{"compound": "P63/mmc PtSb(10-10) on P63/mmc MoSe2(0001)", "method": "r2SCAN+rVV10 with HSE06 band edges", "remark": "this method failed a lab check: a barrier's change between two metals on one substrate", "electron barrier [eV]": 0.70, "hole barrier [eV]": 0.70}
{"compound": "Al0.8125Ga0.1875As0.9375P0.0625/In0.5625Al0.4375P on GaAs(001)", "method": "HSE06 + SOC", "electron barrier from the first layer into the second [eV]": 0.004, "hole barrier from the first layer into the second [eV]": 0.214, "theoretical first layer's gap [eV]": 1.984, "theoretical second layer's gap [eV]": 2.203}
{"compound": "interface of CdS with InP, (110) orientation, at the in-plane lattice constant of InP", "method": "HSE06 + SOC", "remark": "this method failed a lab check: barrier for electrons", "electron barrier from the first layer into the second [eV]": 0.208, "experimental value": "the interface of CdS with InP: conduction band offset 0.56 eV (in size, p-InP on N-CdS, C-V intercept)"}
{"compound": "a-Dy0.9Ta0.1O0.97N0.42/GaN interface", "method": "dielectric-dependent PBE0", "remark": "a learned potential made the glass; 4f levels left out", "theoretical insulator gap [eV]": 3.905}